gaseous SiBr2(OCH3)2 was studied in ωB97X-D3(BJ), where its total dipole moment equals 0.03 D. Within ωB97M-V without VV10//ωB97X-D3(BJ), gaseous SiCl3(iPr-amd) (name: trichloro(N,N'-diisopropylacetamidinato)silane) is found to have a permanent dipole moment of 7.08 D. gaseous Y(C5H4SiMe3)3 (C5H4SiMe3 has SMILES C[Si](C)(C)c1cc[cH-]c1) (from the crystal with space group Pbca, 8 formula units per primitive cell) was studied in rev-vdW-DF2, where its permanent dipole moment equals 0.30 D and its mean distance between bonded yttrium and carbon atoms equals 2.690 Å. gaseous Re(CH3O)F5 was studied in ωB97X-D3(BJ), where its total dipole moment equals 4.99 D. Within rev-vdW-DF2, gaseous Al2Cu2(OiPr)10 (from the crystal with space group P21/c, 2 formula units per primitive cell, an ordered model of a disordered crystal) is found to have a permanent dipole moment of 1.02 D, a mean distance between bonded aluminum and oxygen atoms of 1.769 Å, a mean distance between bonded copper and oxygen atoms of 1.960 Å and a mean ligand-bridged Cu–Cu distance of 2.962 Å. Within ωB97X-D3(BJ), gaseous WBr4Cl is found to have a total dipole moment of 0.70 D. gaseous PtCpF3 was studied in ωB97X-D3(BJ), where its total dipole moment equals 10.56 D. Within ωB97X-D3(BJ), gaseous Ru(Me-amd)2(C2H5)I(CO) (Me-amd: N,N'-dimethylacetamidinate) is found to have a total dipole moment of 5.63 D. Within ωB97X-D3(BJ), gaseous Ni(Me-amd)I (Me-amd: N,N'-dimethylacetamidinate) is found to have a total dipole moment of 6.88 D. Within ωB97X-D3(BJ), gaseous Pt(CH3)Br(CO)2 is found to have a total dipole moment of 3.93 D. gaseous Ta(SiHBrCl)Br4 was studied in ωB97X-D3(BJ), where its total dipole moment equals 0.81 D. gaseous NiH(GeH3)Cl2 was studied in ωB97X-D3(BJ) (remark: spin-contaminated; a species has a lower, rearranged form), where its total dipole moment equals 2.03 D. gaseous Os(C11H18)(cod) (C11H18 has SMILES C=C(CC(C)=C([CH2-])C)[C-](C)C) (from the crystal with space group P21/c, 4 formula units per primitive cell, hypothetical packing copied from the Ru analogue) was studied in rev-vdW-DF2, where its permanent dipole moment equals 2.20 D and its mean distance between bonded osmium and carbon atoms equals 2.244 Å. gaseous Ni(C7H18P2)2 (C7H18P2 has SMILES CP(C)CCCP(C)C) (from the crystal with space group C2/c, 2 formula units per primitive cell) was studied in rev-vdW-DF2, where its permanent dipole moment equals 0.17 D and its mean distance between bonded nickel and phosphorus atoms equals 2.134 Å. Within ωB97X-D3(BJ), gaseous IrH(CH2CHCH2)(CH3)(CO)2 is found to have a total dipole moment of 1.95 D. gaseous SiH2ISCH3 was studied in ωB97X-D3(BJ), where its total dipole moment equals 1.47 D.